Task: estimate the r²SCAN+rVV10 result for polar orthorhombic (Pca21) ZrO2 with Al on 6.25% of the cation sites and compensating vacancies on 1.56% of the O sites ((001) film at -3% biaxial strain, one quasi-random Zr30Al2O63 cell, single domain, axis 1 the long one and 3 along the polarization as counted from fluorite) (remark: not checked against measurements).
Answer: elastic constant C44 74 GPa, elastic constant C55 79 GPa and elastic constant C66 124 GPa

Task: estimate the r²SCAN+rVV10 result for ZrO2:Ce (Pca2₁, Ce on 6.25% of cation sites) (ε_biax = 0%, (111) film, one Zr30Ce2O64 SQS, monodomain, axes: 1 long, 3 along P (P = 0 in fluorite)) (remark: not checked against measurements).
Answer: elastic constant C44 85 GPa, elastic constant C55 84 GPa and elastic constant C66 119 GPa